First-principles data

At the harmonic transition-state theory on r²SCAN+rVV10//rev-vdW-DF2 level, the reaction Al(CH3)ClF* → Al(CH3)F* + Cl* on Al/Ir-terminated IrAl(110) (remark: the same calculation in rev-vdW-DF2 missed its lab check on barriers) shows a log10(kf/s⁻¹) at 200 °C of 9.7, a log10(kf/s⁻¹) at 300 °C of 10.2, a log10(kf/s⁻¹) at 400 °C of 10.6, a log10 of the backward rate constant in site⁻¹ s⁻¹ at 300 °C and unit coverages of 10.3 and a base-10 logarithm of the reactive sticking coefficient at 300 °C of 0.0. According to HISS + one-dimensional multiphonon theory with HSE06 coupling, interstitial Na in alpha-quartz SiO2 [P3221] (net spin 0 μB at charge +1 and 1 μB at charge 0) (remark: one charge is never the lowest (negative U); one vibration describes it poorly; from an extrapolated curve; other routes probably dominate; such values missed their lab check badly, and real capture can be far faster) has a direct non-radiative multiphonon capture cross-section for electrons at room temperature, defect initially in charge state +1 of 5.9e-22 cm². According to r²SCAN-D4//PBE0-D3(BJ), the gas-phase reaction WCl5(NCMe) → WCl5 + MeCN (NCMe: acetonitrile) (remark: this method missed its lab check; spin-orbit coupling is treated only roughly) has an enthalpy of bond dissociation at 298 K of 78.0 kJ mol⁻¹. According to r²SCAN on HSE06 geometries, Pd on Si's site next to interstitial H in diamond cubic Si [Fd-3m] (charge 0, spin 1/2, about C1 symmetry, nucleus: H with 1 Pd at 1.66 Å and 1 Si at 1.70 Å, part of the defect, 2.57 Å from the atom with the most spin) has an isotropic component of the ¹H hyperfine tensor of -17.4 MHz, an axial component b of the ¹H hyperfine tensor (with A∥ = a + 2b) of -2.81 MHz and an integrated spin magnetization in the atom's Voronoi volume of 0.021 electrons. According to RPBE//r²SCAN+rVV10, the reaction Ni(dmae)* + Cl* → Ni vacancy + NiCl(dmae)(g) (dmae = 2-dimethylaminoethoxide) at a top Ni atom (originally bonded to 5 Cl) on (10-14) NiCl2 surface (1.44 nm^2 surface supercell) (remark: not checked against measurements) has an energy required for desorption of the etch product of 1.10 eV. At the rev-vdW-DF2 level, a pseudomorphic Al film on Pt(111) (remark: the same calculation in r2SCAN+rVV10 missed its lab check on wetting) shows a layer 1 addition energy per atom, relative to the equilibrium bulk metal (negative: wets) of -1.12 eV, a layer 2 addition energy per atom, relative to the equilibrium bulk metal of -0.18 eV, a layer 3 addition energy per atom, relative to the equilibrium bulk metal of 0.05 eV, a change in surface energy on adding the first monolayer, relative to the bulk metal of -2.65 J m-2, a per-atom atomization energy of the first adsorbed monolayer, to free atoms and the bare substrate of 4.47 eV and a burial energy per atom of the first monolayer, below the substrate's top layer of -1.08 eV. At the rev-vdW-DF2 level, the reaction Al(CH3)3Cl* → Al(CH3)2Cl* + CH3* on Al-terminated Al3Ti(110) shows a dTS(Al-C), breaking bond of 2.29 Å, a TS imaginary mode frequency with a frozen slab (absolute value) of 47 cm^-1, a net Bader charge of the adsorbate at the transition state of -0.98 e and a zero-point energy correction to the forward activation energy of 0.00 eV. According to ωB97X-D3(BJ), gaseous SeF6⁺ (doublet, in loosely held pieces, cation of: selenium hexafluoride) has a zero-point energy EZP of 0.424 eV, a lowest harmonic vibrational frequency of 99 cm^-1 and a highest normal-mode frequency (harmonic) of 870 cm^-1. According to DD-PBE0 on HSE06 geometries, an interstitial Mo atom (Mo_i) in monoclinic HfO2 [#14] (charge +3, spin 1/2, about C1 symmetry, nucleus: O with 3 Hf at 2.12 to 2.38 Å and 1 Mo at 2.15 Å, 2.15 Å from the atom with the most spin) has an a_iso(¹⁷O) of -0.57 MHz, an axial component of the ¹⁷O hyperfine tensor, (A∥ − A_iso)/2 of -3.65 MHz, a ¹⁷O quadrupolar coupling constant CQ of -3.90 MHz and an integrated spin magnetization in the atom's Voronoi volume of 0.023 electrons. At the CCSD(T)//PBE0-D3(BJ) level, the gas-phase reaction SeH(NHtBu) → SeH + NHtBu (remark: not checked against measurements) shows an enthalpy of bond dissociation at 298 K of 222.5 kJ mol⁻¹. At the DFT (r2SCAN) level, an O atom (bonded to 1 In, 1 Ga and 1 Zn; 3.15 Å from the defect) at an O vacancy (charge 0; the missing O was bonded to 1 In, 1 Ga and 1 Zn; nearest metals Zn at 1.6 Å, Ga at 1.8 Å, In at 2.5 Å, Zn at 2.6 Å and In at 3.1 Å) in low-density amorphous structure of InGaZnO4 at 5.24 grams per cubic centimetre (remark: not checked against measurements; a learned potential made the glass; with the core hole its sign may differ) shows an O 1s XPS binding energy shift (initial-state approximation) referenced to the mean of all O sites in the defect-free film of -0.07 eV and an O 1s binding energy shift in the initial-state approximation, relative to the same atom without the defect of -0.38 eV. According to r²SCAN-D4//ωB97X-D3(BJ), the gas-phase DEA reaction SiFI + e⁻ → SiF⁻ + I (remark: not checked against measurements) has a 0 K thermochemical threshold energy of 2.11 eV.